Ga3Ir4FeLa2 (#115) / hybrid DFT (HSE06) (remark: not the ground state) / density of electronic states g(E) within roughly 0.2 eV on either side of the Fermi level 0.396 states/eV per atom / spin polarisation near the Fermi level -22.39 % / maximum spin magnetic moment on a single atom 3.596 μB
Sn2Ba (#191) / OFR2 / density of electronic states g(E) within roughly 0.2 eV on either side of the Fermi level 0.483 states/eV per atom
GaHf4V3 (#47) / rVV10 (remark: doubtful) / density of electronic states g(E) within roughly 0.2 eV on either side of the Fermi level 1.298 states/eV per atom / spin polarisation near the Fermi level -18.79 % / GH 43.00 GPa / Young's modulus (Voigt–Reuss–Hill average) 114.5 GPa / maximum spin magnetic moment on a single atom 1.597 μB / spin-orbit-induced magnetic anisotropy energy (positive for an easy axis) -0.057 meV per atom
Ir6AgNi (#123), on the lattice of PtAgIr6 / HSE12s (remark: doubtful: the run may have ended in a false, metastable or unconverged electronic or spin state) / density of electronic states g(E) within roughly 0.2 eV on either side of the Fermi level 0.602 states/eV per atom / spin polarisation near the Fermi level -28.05 % / maximum spin magnetic moment on a single atom 1.373 μB
Al3AuIn3Ge2 (#189), +1.2% biaxial strain in the (10-10) plane / r2SCAN+SOC / density of electronic states g(E) within roughly 0.2 eV on either side of the Fermi level 0.338 states/eV per atom
Ni3Sn (I4/mmm) / hybrid DFT (HSE06) / density of electronic states g(E) within roughly 0.2 eV on either side of the Fermi level 0.359 states/eV per atom / Fermi velocity averaged over the Fermi surface 7.001 10⁵ m/s
Al2AuSrGe (#107) / hybrid DFT (HSE06) / density of electronic states g(E) within roughly 0.2 eV on either side of the Fermi level 0.202 states/eV per atom
BaRh3Pb2 (P6/mmm), on the lattice of BaRh3Sn2 / HSE12+SOC / density of electronic states g(E) within roughly 0.2 eV on either side of the Fermi level 0.224 states/eV per atom
SnZn6SiNF (#216) / DFT (LDA) (remark: doubtful) / density of electronic states g(E) within roughly 0.2 eV on either side of the Fermi level 0.315 states/eV per atom
V3GeN (Cmcm) / SCAN / density of electronic states g(E) within roughly 0.2 eV on either side of the Fermi level 0.695 states/eV per atom
Au3Ir (#221) / SOGGA / density of electronic states g(E) within roughly 0.2 eV on either side of the Fermi level 0.740 states/eV per atom / Fermi velocity averaged over the Fermi surface 3.792 10⁵ m/s
ZnFe2Si (#123), +1.5% uniaxial strain along [001] / LDA (VWN) / density of electronic states g(E) within roughly 0.2 eV on either side of the Fermi level 0.942 states/eV per atom / Fermi velocity averaged over the Fermi surface 2.770 10⁵ m/s / spin polarisation near the Fermi level -62.57 % / maximum spin magnetic moment on a single atom 0.689 μB